crystal  symmetry  theory  g(EF) [per eV per atom]
Ag2ZnAl  P4/mmm  r2SCAN  0.18
ScWMn  Imma  r2SCAN  0.78
Y2AgGa2  C2/m  r2SCAN  0.45
Ti2MnIr2CuAl2  P-4m2  r2SCAN  0.28
FeRh3Ga2  P-3m1  r2SCAN  0.54
ThRuSi3  I4mm  r2SCAN  0.32
MoPd2Ge3  Pmc2_1  r2SCAN  0.29
KLi4Ag3F12  Im-3  r2SCAN  0.76